Crystal  Space group  System  Method  Remark  Ionisation energy [eV]  measured
SnPtSe4  C2/m  sheet, 2 layers  optB88-vdW  -  5.7  -
ordered Mg0.5Zn0.5O(010) slab  #26  22.4 Å thick  HSE06@PBE  -  6.5  -
SrGaSiH  P3m1  (11-20) surface, 8.4 Å film  GGA-PBEsol  -  3.9  -
ordered Si0.5Ge0.5(100) slab  #40  5.9 Å slab, dangling bonds saturated with H  PBE0@PBE  -  5.4  -
ordered Sn0.2Ge0.8Te(010) slab  #8  6.3 Å thick  GGA-PBE  doubtful: the cell's symmetry or starting geometry may have kept it from a lower structure  4.6  -
ordered Si0.5Ge0.25Sn0.25(11-20) slab  #160  6.2 Å slab, dangling bonds saturated with H  GGA-PBEsol  -  4.8  -
M'-type TaYO4(010) slab  -  10.8 Å thick  GGA-PBEsol  -  7.6  -
Al2CS  P3m1  (11-20) surface, 3.4 Å film  GGA-PBE  -  5.3  -
BN  #42  free-standing 2D crystal, 2L  LDA  -  6.0  -
La4N2Se3  Pnnm  (100) surface, 14.4 Å film  GGA-PBEsol  -  3.3  -
AlOF  #59  free-standing 2D crystal, 3L  PBE+D3(BJ)  -  7.9  -
rock salt CsCl(001) slab  -  6.9 Å thick  r²SCAN+D3(BJ)  -  6.1  CsCl (Pm-3m): ionisation energy = 7.71 eV (photoelectric threshold)
monoclinic KO3Cl  P21/m  (010) surface, 8.4 Å film  GGA-PBEsol  -  6.7  -
AlBN2  -  (11-20) surface slab, thickness t ≈ 7 Å  rev-vdW-DF2  -  5.2  -
MgO(110) slab  -  9.0 Å thick  PBEsol+D3(BJ)  -  4.7  MgO (Fm-3m): ionisation energy = 6.7 eV (MIES)
HfTe5  -  sheet  GGA-PBE  doubtful: the k-points may have missed a band edge, or a crossing of bands  4.5  -